DFT results

formula  symmetry  theory  absorption of a small sphere in water (400 to 700 nm) [μm²/μm³]  absorption of a small sphere in water (700 to 1350 nm) [μm²/μm³]
tetragonal Sr<sub>2</sub>Pd<sub>4</sub>CuGa<sub>3</sub>  P-4m2  r²SCAN  30  4.7
NbPt2Zn  P4/mmm  r²SCAN  13  4.2
orthorhombic ZrTiCo<sub>2</sub>  Cmcm  r²SCAN  9.6  6.5
orthorhombic RhTi<sub>6</sub>N<sub>4</sub>  Cmcm  r²SCAN  19  4.5
cubic Pd<sub>2</sub>AuIn  Fm-3m  r²SCAN  29  5.2
orthorhombic Y<sub>2</sub>Si<sub>3</sub>  Cmcm  r²SCAN  17  4.7
tetragonal LiLaPdGe<sub>2</sub>  I-4m2  r²SCAN  18  9.0
monoclinic Ca<sub>2</sub>MgIn<sub>2</sub>  C2/m  r²SCAN  26  5.0